Calculated properties

Calculations on LiSc2Ga2 (P4/mbm) (+2.4% biaxial strain in the (100) plane) with PBE yield a volume of 19.9 Å³/atom. With PBEsol, we obtain for In2TeS (Fmmm) (+3% biaxial strain in the (010) plane) a volume of 29.2 Å³/atom.